trigonal CaCrF6K [No. 150]; PBE+U; lattice constant a 9.688 Å; lattice constant c 5.330 Å
Mn2SbPSe6, sheet; PBEsol (remark: not the ground state); lattice constant a 6.390 Å; mean distance to the nearest neighbour 2.413 Å; height between the outermost atoms 3.554 Å